Calculated properties

CsSnI3 (caesium tin iodide) (space group Pnma)
functional: DFT (r2SCAN)
remark: it relaxed far from the starting structure
cohesive energy: 2.60 eV/atom

B2 TiOs (space group Pm-3m)
functional: DFT (r2SCAN)
cohesive energy: 7.21 eV/atom

Ti2AlN MAX phase
functional: r2SCAN+rVV10
cohesive energy: 5.92 eV/atom

B2 CuZn
functional: DFT (r2SCAN)
cohesive energy: 2.78 eV/atom